First-principles data

With PBEsol, we obtain for ZrSiC2 (P63mc) an electron effective mass m* of 0.45 m0. With PBEsol, we obtain for In2GeSiO7 (Cm) (+3.6% equibiaxial strain in (001)) a strain energy of 15.49 meV per atom and an average in-plane stress (σxx + σyy)/2 (tensile > 0) of 5.774 GPa. With PBE, we obtain for CrB-type SrSi (Cmcm) (ε_biax = +2.4% in the (100) plane, all other strains zero) a mean NN distance of 2.915 angstrom, a shortest Sr–neighbor distance in the first coordination shell of 3.293 angstrom and a maximum first-shell Sr–neighbour separation r_max of 4.144 angstrom. With PBE, we obtain for MnZnSeS (P3m1) a magnetic moment of 1.2 μB per atom. Calculations on CdZnSeTe (P3m1) with MACE-MPA-0 (machine-learned potential) yield an enthalpy of formation of -0.5 eV atom⁻¹. Calculations on GaAlY2N4 (R3m) with PBEsol yield a computed energy gap of 0.5 eV. Calculations on AgLaO3 (R-3c) (initial space group R3c) with r2SCAN yield an enthalpy of formation of -1.9 eV atom⁻¹. Calculations on tetragonal CrB (I41/amd) with LDA yield a D(E) averaged from about 0.2 eV below to about 0.2 eV above EF of 0.540 states/eV per atom. With GLLB-SC, we obtain for a sheet of Bi2BrICl4 (+1.5% biaxial strain in its plane) an electron effective mass m* of 0.83 m0. Calculations on ZnMg2O3 (C2/m) (ε_biax = -3% in the (010) plane, all other strains zero) with rigid-ion Morse (force field) yield a strain energy of 24.40 meV per atom and an average in-plane stress (σxx + σyy)/2 (tensile > 0) of -15.04 GPa. With SevenNet-l3i5 (machine-learned potential), we obtain for AlCuCo (Pm) (P = 5 GPa) a V/N of 12 Å^3/atom. Calculations on Pt2Pd4Si3 (Amm2) with PET-OMat-S (machine-learned potential) yield a B0 of 183 GPa. Calculations on an isolated sheet of WTe2 (strained +1.6% along both in-plane axes) with PBEsol (remark: without LO-TO splitting) yield a highest Γ-point phonon frequency of 244 cm^-1. Calculations on BeMgO2 (P3m1) with LDA yield an enthalpy of formation of -2.8 eV atom⁻¹. With PBE, we obtain for an isolated sheet of ZnSnSSe (remark: doubtful) a conduction band minimum below the vacuum level of 4.5 eV. With HSE06, we obtain for ScBN2 (R3m) (with the lattice vectors of InBN2) a computed Eg (direct) of 3.898 eV. With SevenNet-0 (machine-learned potential), we obtain for NbYO4 (Cmmm) (remark: without LO-TO splitting) a highest Γ-point phonon frequency of 742 cm^-1. Experiment gives NbYO4 (M fergusonite (monoclinic), C2/c) a highest zone-centre phonon of 815 cm⁻¹ (powder, Raman-active modes only, Raman spectroscopy). With MACE-MPA-0 (machine-learned potential), we obtain for CuPdCoMn (Pmm2) a min. optical phonon freq. at Γ (imag. as negative) of 114.9 cm^-1. With Stillinger-Weber (force field), we obtain for an isolated sheet of ordered W0.5Mo0.5S2 (strained +2% along both in-plane axes) (remark: without LO-TO splitting) a highest Γ-point phonon frequency of 498 cm^-1. With LAK, we obtain for Y3AlO6 (R-3) a computed Eg (direct) of 5.329 eV. With PET-OMAD-S (machine-learned potential), we obtain for WZn6O8 (Fm-3m) (P = 8 GPa) a V/N of 10 Å^3/atom. Calculations on CuSnO2 (P4mm) with PBE+D3(BJ) (remark: doubtful) yield a D(EF) of 0.432 states/eV per atom and a mean Fermi velocity ⟨vF⟩ of 3.441 10⁵ m/s. Calculations on SnGeSi2O8 (Pmmm) with MACE-MPA-0+D3(BJ) (machine-learned potential) yield an enthalpy of formation of -2.2 eV atom⁻¹. Calculations on TiVCN (P4/mmm) with GFN1-xTB (tight binding) yield an elastic constant C44 of 118.7 GPa, a polycrystalline Poisson's ratio ν (Hill average) of 0.292, a longitudinal wave velocity of the polycrystalline aggregate of 8.114 km/s, a transverse elastic wave velocity in the polycrystal of 4.397 km/s and a θD^el of 707.7 K.